Computed values

Crystal	Case	Functional	Remark	Result
reaction Ir(cod)(Cp)* + H* → Ir(cod)* + CpH* on Ir(211) precovered with 5.5 H per nm²	1.82 nm² cell, cod: 1,5-cyclooctadiene	harmonic transition-state theory on optB88-vdW//rev-vdW-DF2	the same calculation in rev-vdW-DF2 missed its lab check on clean surfaces' barriers; an adsorbate's ring lies on the surface, and has nearly left its metal; the barrier may be far too high, as the path may not begin at the reactant's lowest pose; the path may rise further; the barrier may be too low, as DFT didn't follow the whole path; only an estimate, as no saddle converged; may be too fast, as any rise to the separated fragments isn't counted	log10 of the forward rate constant in s⁻¹ (200 °C, per site at unit coverages) -1.0; log10 of the forward rate constant in s⁻¹ (300 °C, per site at unit coverages) 1.6; log10 of the forward rate constant in s⁻¹ (400 °C, per site at unit coverages) 3.4
the reaction Rh(CH2CHCHCH2)(Cp)* → Rh(cyclo[CCHCHCHCH])(CH2CHCHCH2)* + H* on Rh(111)	-	harmonic transition-state theory on optB88-vdW//rev-vdW-DF2	the same calculation in rev-vdW-DF2 missed its lab check on barriers; an adsorbate's ring lies on the surface, and has nearly left its metal	log10 of the forward rate constant in s⁻¹ (200 °C) 7.6; log10 of the forward rate constant in s⁻¹ (300 °C) 8.4; log10 of the forward rate constant in s⁻¹ (400 °C) 9.1; log10 of the backward rate constant in s⁻¹ (300 °C, per site at unit coverages) 1.4
elementary step MoO2Cl2* → MoOCl2* + O* on C2H5-covered Mo(110) with 3.6 preadsorbed C2H5 per nm²	surface cell area 1.12 nm²	harmonic transition-state theory on r2SCAN+rVV10//rev-vdW-DF2	the same calculation in rev-vdW-DF2 missed its lab check on clean surfaces' barriers; the layer rearranges into a higher form than its reference, and a lower one may exist; it may split as it lands; may be too fast, as any rise to the separated fragments isn't counted	log10 of the forward rate constant in s⁻¹ (200 °C) 11.6; log10 of the forward rate constant in s⁻¹ (300 °C) 11.8; log10 of the forward rate constant in s⁻¹ (400 °C) 11.9
decomposition Al(C2H5)I* → AlI* + C2H5* on θ-CuAl2(101) with Al/Cu termination	-	harmonic transition-state theory on r2SCAN+rVV10//rev-vdW-DF2	the same calculation in rev-vdW-DF2 missed its lab check on barriers	log10 of the forward rate constant in s⁻¹ (200 °C) 3.9; log10 of the forward rate constant in s⁻¹ (300 °C) 5.3; log10 of the forward rate constant in s⁻¹ (400 °C) 6.3; log10 of the backward rate constant in s⁻¹ (300 °C, per site at unit coverages) 5.7